Simulation summary

| compound | space group | system | functional | remark | result |
|---|---|---|---|---|---|
| ScY$_{3}$O$_{6}$ | R-3, #148 | vacant O site | the study of a defect in DD-RSH-CAM (with r²SCAN's lattice and size correction) | - | DD-RSH-CAM donor ionization energy 2.30 eV; acceptor charge transition level (CTL) of the defect above E$_{V}$ in DD-RSH-CAM 6.87 eV; deepest defect level from the nearest band edge (DD-RSH-CAM) 3.39 eV |
| MgCdSi2As4 | I-4 | interstitial Ag | a hydrogen-like model (on r²SCAN's band mass) | a hydrogen-like estimate | DD-RSH-CAM donor ionization energy 0.03 eV; deepest defect level from the nearest band edge (DD-RSH-CAM) 0.03 eV |